DFT results

HfO2 (P42/nmc)
functional: r²SCAN
remark: doubtful: it includes the strain energy of another functional's geometry
structural energy difference relative to the Pca21 form: 38.16 meV per atom